Computed values

When the reaction C2H5S* → C2H5* + S* at a full inhibitor layer of diethyl disulfide (bound by Et2S2 → 2 C2H5S*; 2.7 per nm²) on clean W(110) surface (slab cell with a surface area of 1.48 nm²) is calculated with transition-state theory on rev-vdW-DF2//r²SCAN+rVV10 (remark: r2SCAN+rVV10 missed its lab check on layers' densities and losses; the loss may only thin the layer; the product can fall back, so it assumes a further step that takes 1 s; the products may lie far above their lowest places; with estimated vibrations), the log10 of the net rate per site in s⁻¹ at 150 °C, for this reaction in the absence of competing ones is 9.2, the log10 of the net rate per site in s⁻¹ at 250 °C, for this reaction in the absence of competing ones is 7.4, the log10 of the net rate per site in s⁻¹ at 350 °C, for this reaction in the absence of competing ones is 6.2 and the log10 of the net rate per site in s⁻¹ at 450 °C, for this reaction in the absence of competing ones is 5.2.